Al4Pd3Ge in R3m, rhombohedral; r2SCAN; density: 6.32 g/cm³; energy above competing phases: 81 meV/atom; cohesive energy: 4.47 eV/atom; states at Fermi level: 0.25 per eV per atom
CdHgS2 in P3m1, trigonal; r2SCAN+rVV10; formation energy: -0.49 eV per atom